DFT results

hybrid DFT (HSE06) predicts that VFeO4-II has a formation energy of -2.12 eV/atom. Measurements on VFeO4 (P-1) find a formation enthalpy of -277.72 kcal/mol (298 K).
r2SCAN+rVV10 predicts that triclinic PdRuFe2P4 (space group P-1) has a density of 7.33 g/cm³, an energy above competing phases of 80 meV/atom, a cohesive energy of 4.87 eV/atom and a states at Fermi level of 0.06 per eV per atom.
DFT (r2SCAN) gives Ni3SnN (space group Pm-3m) a shear modulus of 49 GPa and a Young's modulus of 135 GPa.
r2SCAN+rVV10 predicts that orthorhombic Ca5CAs2 (space group Pbam) (remark: the magnetic order is undecided) has a net magnetic moment of 0.00 μB/atom.
r2SCANh gives AgZrNS (space group Pmn21) a formation energy of -1.28 eV/atom.
PBEsol+DMFT at 600 K with a fixed double counting, paramagnetic gives tetragonal Al2Be3Rh4Co2 (space group I4/mmm) (double counting: fixed, bands: pbesol, kelvin: 600) a paramagnet's gap by DMFT of 0.0 eV, a mass enhancement by DMFT of 1.96, an electronic heat capacity coefficient γ by DMFT, per formula unit of 57.0 mJ/(mol K²), a paramagnet's largest lasting local moment along one axis by DMFT of 0.68 μB and a largest instantaneous local moment along one axis by DMFT of 1.52 μB.
DFT (r2SCAN) gives monoclinic Ag2NaF6 (space group C2/c) a formation energy of -1.64 eV/atom.
DFT (r2SCAN) gives monoclinic Sn2C (space group P2_1) a density of 4.73 g/cm³, an energy above competing phases of 96 meV/atom, a cohesive energy of 4.62 eV/atom and a states at Fermi level of 0.04 per eV per atom.
DFT (r2SCAN) predicts that Sr3Sc3Sb4 (space group P21/m) has a formation energy of -1.06 eV/atom.
DFT (r2SCAN) predicts that Tm3ScS6 (space group F222) (remark: 4f moments left out) has a net magnetic moment of 0.00 μB/atom.
r2SCAN+U predicts that orthorhombic MnCoYF7 (space group Pna2_1) has a net magnetic moment of 0.00 μB/atom.
DFT (r2SCAN) gives orthorhombic ReHfBa2N5 (space group Pnma) a formation energy of -1.20 eV/atom.
DFT (r2SCAN) gives tetragonal Fe4Nb2Hf2Ge3Si4 (space group I4/mmm) a largest atomic moment of 1.95 μB and a lead of parallel spins over the best other order of -42 meV per magnetic atom.
r2SCANh gives ilmenite-type VMnO3 (space group P-1) a formation energy of -2.50 eV/atom.
r2SCAN+U predicts that Mn3FeRuW3O16 (space group C2) has a shear modulus of 68 GPa and a Young's modulus of 179 GPa.
r2SCAN+U predicts that monoclinic VSnInNa3O6 (space group C2) has a net magnetic moment of 0.00 μB/atom.
DFT (r2SCAN) predicts that monoclinic WIrAg2O6 (space group P2/m) (remark: the magnetic order is undecided) has a largest atomic moment of 0.19 μB, a magnetisation of 0.02 T, a size of the spin polarisation at Fermi level of 33 % and a lead of parallel spins over the best other order of -2 meV per magnetic atom.
r2SCAN+rVV10 predicts that orthorhombic RuRh2Te6 (space group Pnnm) has a formation energy of -0.41 eV/atom.
r2SCAN+rVV10 predicts that orthorhombic Pd2S (space group P2_12_12) (no spin) has a density of 8.14 g/cm³, a cohesive energy of 4.27 eV/atom and a states at Fermi level of 0.311 per eV per atom.
DFT (r2SCAN) predicts that tetragonal CrTiGe (space group I4/mmm) has a calculated band gap of 0.00 eV.
r2SCAN+U gives Ca3ZnCoO6 (space group Cc) a shear modulus of 48 GPa and a Young's modulus of 126 GPa.
r2SCAN+rVV10 predicts that orthorhombic PtSnO6C (space group Pmn2_1) has a formation energy of -1.28 eV/atom.
DFT (PBEsol) gives tetragonal Ga8Zn3CrTi4 (space group P4/mmm) a shear modulus of 81 GPa and a Young's modulus of 199 GPa.
DFT (r2SCAN) predicts that Fe2Al2Si3 (space group P42/n) has a density of 4.17 g/cm³, an energy above competing phases of 74 meV/atom and a cohesive energy of 4.54 eV/atom.
DFT (r2SCAN) gives monoclinic CdPrCaSbO6 (space group Pc) (remark: 4f levels left out) a calculated band gap of 3.10 eV.
r2SCAN+rVV10 gives tetragonal Al2CoSe4 (space group P-42c) a formation energy of -0.79 eV/atom.
DFT (r2SCAN) gives ZrNiAl-type SnPdLa a bulk modulus of 88 GPa.
r2SCAN+rVV10 gives In4Bi3Sb (space group I-42m) a formation energy of -0.08 eV/atom.
r2SCAN+rVV10 gives hexagonal Pt2Ir3P2 (space group P6_3/mmc) a volume of 15.2 Å³/atom.
DFT (r2SCAN) gives orthorhombic ZrScMgN3 (space group Cmcm) a volume of 11.4 Å³/atom.
DFT (PBEsol) gives the (111) surface of CaNiPd2 (space group P4/mmm) a work function of 3.26 eV.
DFT (r2SCAN) gives monoclinic La3Si3Sb (space group C2/m) a density of 5.25 g/cm³, an energy above competing phases of 72 meV/atom, a cohesive energy of 4.96 eV/atom and a states at Fermi level of 0.48 per eV per atom.